DFT results

According to rVV10, C₄H₁₅B₁₁Br₆Ge (P1̄, #2) (remark: without LO-TO splitting) has a top optical phonon of 3109 cm-1.